Crystal & Symmetry & Case & Functional & Remark & Result \\
\hline
Ge & - & P-P pair (P$_\text{Ge}$–P$_\text{Ge}$), net spin 1 μB at charge +1 and 0 μB at charge 0 & DD-r²SCAN & the pair isn't bound at some charges; such barriers missed their lab check, and real ones can be far lower & electron capture barrier from Marcus theory (initial charge state +1) 0.08 eV; classical hole capture barrier at charge 0 from the configuration coordinate diagram 0.06 eV; activation barrier for capture of a hole at charge 0, Marcus model 0.06 eV \\
cyclo[CCHCHCHCH]_ad → CHCHCHCHC_ad on the (111) surface of Pt & - & - & rev-vdW-DF2 & - & transition-state C–C bond length for the bond being broken 2.04 Å; TS imaginary mode frequency with a frozen slab (absolute value) 495 cm-1; q$_{Bader}$(ads) at the TS -0.09 e; ZPE correction to the forward barrier -0.07 eV \\
gas-phase adduct of Ta(CH$_{3}$)$_{3}$Cl$_{2}$ with HCOOH preceding protonolysis to Ta(HCOO)(CH$_{3}$)$_{2}$Cl$_{2}$ and CH$_{4}$ & - & singlet & ωB97M-V//ωB97X-D3(BJ) & not checked against measurements & ΔH_298 with respect to the isolated reactants -39.7 kJ/mol \\
luzonite Ga3AlAs4 & P-43m & K on Al's site, an ordered alloy & DFT-HSE06 & - & highest stable charge q 1 e; lowest charge state that is stable -2 e \\
ferroelectric o-phase (Pca21) HfO$_{2}$ (001) layer between two grounded Ti (0001) contacts & - & 8 cation planes thick, hcp Ti strained to fit the film, abrupt single-domain model, polarization counted from cubic fluorite & LDA on r²SCAN+rVV10 geometries & the same calculation in r2SCAN+rVV10 missed its lab check; includes any change in the interface's bonding & electron barrier change ΔΦ$_{n}$ upon polarization switching (away from the electrode minus toward it) 0.18 eV \\
alpha-Al$_{2}$O$_{3}$ & R$\bar{3}$c & Sc substitutional on Al, charge -1, 1 unpaired electron, no free-carrier scattering, 1e20 defects/cm³ & r²SCAN + T-matrix and Boltzmann transport & this method missed its lab check on dopants that give free carriers; leaves out scattering by the defect's spin or reorientation & mean phonon-defect scattering rate at 2 THz (mass perturbation only) 0.033 ns⁻¹; mean phonon-defect scattering rate at 3 THz (mass perturbation only) 0.20 ns⁻¹; mean phonon-defect scattering rate at 4 THz (mass perturbation only) 0.79 ns⁻¹; mean phonon-defect scattering rate at 6 THz (mass perturbation only) 9.7 ns⁻¹; mean phonon-defect scattering rate at 8 THz (mass perturbation only) 39 ns⁻¹; mean phonon-defect scattering rate at 12 THz (mass perturbation only) 24 ns⁻¹ \\
polar orthorhombic (Pca21) Hf$_{0.75}$Zr$_{0.25}$O$_{2}$ with Ca on 6.25% of the cation sites and compensating vacancies on 3.12% of the O sites & - & stress-free, one quasi-random Hf23Zr7Ca2O62 cell, uniform polarization reversal through the tetragonal structure & r²SCAN+rVV10 & this method missed its lab check; the tetragonal structure is distorted; real films switch at far lower fields & theoretical intrinsic coercivity from the steepest slope of the polarization-reversal path, forward 13.7 MV/cm; intrinsic switching field from the maximum slope of the energy path, backward 10.0 MV/cm \\
In replacing P near the interface of Al$_{2}$O$_{3}$ on In-terminated InP(001) & - & 1.1 Å into the InP from interface 2, the lower cation-terminated (001) face of InP against Al2O3, at a site bonded to 4 In & DFT-HSE06 & one site in one model & spin-only total magnetic moment of the supercell, charge state +4 0.00 μ_B; In–O bond length, the shortest bond of the In atom, in charge state +4 2.114 Å; IAO-based partial atomic charge on In at total charge +4 0.67 e \\
gas-phase ligand exchange Ir(hfac)(CO)2 + SiH3N(CH3)2 → Ir(N(CH3)2)(CO)2 + SiH3OC(CF3)(CHC(CF3)(O)) & - & hfac: hexafluoroacetylacetonate & ωB97M-V//ωB97X-D3(BJ) & not checked against measurements & Δ$_{r}$H(298 K) 125.9 kJ/mol; ΔG of reaction at 100 °C and 1 bar 119.4 kJ/mol; ΔG of reaction at 200 °C and 1 bar 117.8 kJ/mol; ΔG of reaction at 300 °C and 1 bar 116.3 kJ/mol; ΔG of reaction at 400 °C and 1 bar 114.7 kJ/mol \\
chlorine-doped 2H-MoS$_{2}$ (P63/mmc) at a doping level of 3.7×10²⁰ atoms/cm³ (1% S-site substitution) & - & bulk layered crystal, periodic array of neutral dopants, at the undoped r2SCAN+rVV10 lattice, site symmetry m, no spin-orbit coupling & r²SCAN on r²SCAN+rVV10 geometries & not checked against measurements; another form is close in energy, and other methods may prefer it & magnetic moment per dopant atom 1 μ_B; atom-resolved magnetic moment M(Cl) 0.07 μ_B; magnetic moment on the ligands of Cl 0.83 μ_B \\
a-InGaZnO (In:Ga:Zn = 3:2:1) & - & Ga atom (bonded to 4 O; 3.36 Å from the defect) at an O vacancy with one H 2.8 Å away (charge -1; as H on metal; the missing O was bonded to 4 In; the metals nearest to the vacant site are In at 1.7 Å, In at 2.0 Å, In at 2.2 Å, In at 2.4 Å and Ga at 3.4 Å) & HSE06 on r²SCAN geometries & such values missed their lab check; a learned potential made the glass; it may ionize in a larger cell; metals trap two of the electrons, and in HSE06 such forms are almost never as stable as charge +1 & gallium-71 quadrupolar coupling C_Q 15.4 MHz \\
a-InGaZnO (In:Ga:Zn = 10:1:1) & - & 9 non-hydroxyl O atoms (those within 4 Å of the defect) at interstitial H (charge +1; as a hydroxyl; nearest metals In at 2.4 Å, In at 2.6 Å, In at 2.7 Å, In at 2.8 Å and In at 3.1 Å) & DFT-r2SCAN & not checked against measurements; a learned potential made the glass; without the cell's charged background, about 0.2 eV higher per unit of positive charge & mean initial-state ΔE$_{B}$(O 1s) relative to the same atoms with no defect 0.08 eV \\
α-quartz GeO$_{2}$ & - & B substitutional on Ge, net spin 1 μB at charge 0 and 0 μB at charge -1 & DFT-HSE06 & - & generalized coordinate change ΔQ, charge states 0/-1 6.01 amu^½ Å; largest shift in atomic position between the relaxed 0 and -1 charge states 0.68 Å \\
monoclinic-phase HfO$_{2}$(001) capacitor with Ti$_{3}$AlC(001) electrodes & - & added F atom (bonded to 5 Ti at 2.05 to 2.09 Å; 2.1 Å into the electrode from the electrode's outer plane) at F on C's site (2.1 Å into the electrode from the electrode's outer plane) in a stack & LAK ΔSCF on r²SCAN geometries & atoms' shifts narrowly missed their lab check; one small model of the interface; includes a wider rearrangement of the stack; the stack's own moments are left out & F 1s core-electron binding energy (CEBE) from the Fermi level, with one-line calibration to experiment 687.76 eV \\
N on O's site in amorphous In-Ga-Zn oxide (In:Ga:Zn = 2:3:1) & - & mean over sites & DD-PBE0 & a learned potential made the glass; not checked against measurements, and a related check on crystals missed; a single hole may be bound too weakly & effective U of the defect -0.30 eV \\
As$_{2}$Se$_{3}$ in the amorphous state & - & one H2 molecule, at one cell's lowest site, centred 3.09 Å from the nearest atom of the undisturbed glass, closest contact H to As 3.01 Å & PBE0-D3(BJ) on r²SCAN+rVV10 geometries & not checked against measurements; a learned potential made the glass & E$_{sol}$ (vs. free gas, < 0 if bound) -0.14 eV \\
amorphous Ga-Zn oxide (Ga:Zn = 1:1) & - & Ga atom (bonded to 4 O; to 5 O without the defect; 3.94 Å from the defect) at an O vacancy holding one H (charge +1; as H on metal; the missing O was bonded to 1 Ga and 3 Zn; nearest metals Zn at 2.0 Å, Zn at 2.0 Å, Ga at 2.1 Å, Zn at 2.1 Å and Ga at 3.2 Å) & DFT-r2SCAN & not checked against measurements; a learned potential made the glass; without the cell's charged background, about 0.2 eV higher per unit of positive charge; with the core hole its sign may differ & Ga 1s binding energy shift without final-state effects, relative to the Ga average in the defect-free film 0.38 eV; ΔE$_{B}$(Ga 1s, initial state) with respect to the same site in the defect-free cell 0.41 eV \\
exchange reaction TiF$_{4}$(g) + SnCl$_{4}$(g) → TiClF$_{3}$(g) + SnCl$_{3}$F(g) & - & - & CCSD(T)//ωB97X-D3(BJ) & not checked against measurements & Δ$_{r}$H(298 K) 54.8 kJ/mol \\
the gas-phase ligand exchange RhCl(PF3)2 + SiH(CH3)3 → RhH(PF3)2 + SiCl(CH3)3 & - & - & PBE0-D3(BJ)//ωB97X-D3(BJ) & not checked against measurements & Δ$_{r}$H(298 K) -19.0 kJ/mol \\
the reaction Al(CH3)2Cl* → Al(CH3)Cl* + CH3* on Al/Ni-terminated NiAl(110) precovered with 3.0 Me-amd per nm² & - & 1.64 nm² cell, Me-amd: N,N'-dimethylacetamidinate & optB88-vdW//rev-vdW-DF2 & the same calculation in rev-vdW-DF2 missed its lab check on clean surfaces' barriers & transition-state energy relative to the adsorbed reactant 0.92 eV \\
bare (111)-oriented iridium surface & - & surface Ir atom (bonded to 9 Ir, and to Cl of the adsorbate; level with the adsorbate-free surface's top heavy atom; one of 5 alike) beside the adsorbed product of the step WCl5 → WCl4* + Cl*, coverage 0.98 per nm² & RPBE ΔSCF on r²SCAN+rVV10 geometries & its lab check passed, but had no case like this; the product may have lower forms & Ir 4f7/2 BE (vs. E$_{F}$, one-point calibration to experiment) 60.53 eV; ΔBE(Ir 4f7/2) vs. the substrate peak -0.28 eV \\
OH-terminated α-cristobalite SiO$_{2}$(101) with 4.9 single Si-OH groups per nm² & - & loss peak (mostly the O-H stretch of weakly hydrogen-bonded OH bonded to Si; the higher in wavenumber of 2 such) in the infrared difference spectrum (after less before, reacting groups only, field normal to the surface, 20 cm-1 line width) of the step O-H* + Mo(NMe2)4 → O-Mo(NMe2)3* + HNMe2, 1.6 nm² cell & r²SCAN+rVV10 & not checked against measurements; the product may have lower forms & magnitude of the negative IR difference peak per cell, as the intensity of one line of equal height 7.8 km/mol \\
first transition state in the aqueous cleavage of the Si-F bond of Si(OH)3-F by water & - & 6 further explicit waters, in pure water, associative path; at this point: Si-O forms & ωB97M-V/SMD//B3LYP-D4 & - & Wiberg bond index (WBI) for the Si-F bond to the departing group 0.55; partial charge on the central Si from IAO population analysis 1.95 e; IAO partial charge of the leaving fluorine atom -0.63 e; bond order (Wiberg) of the nascent Si–O bond 0.25 \\
HfZrO$_{4}$ & Pc & Y-H pair (Y$_\text{Zr}$–H$_\text{i}$), polar orthorhombic phase, Hf and Zr in alternate (001) planes, charge +1, spin 1/2, about C1 symmetry, nucleus: Hf with 7 O at 2.09 to 2.26 Å, 2.1 Å from the atom with the most spin & PBEsol on HSE06 geometries & a lower, rearranged state exists & N↑ − N↓ in the atom's Voronoi cell -0.007 electrons \\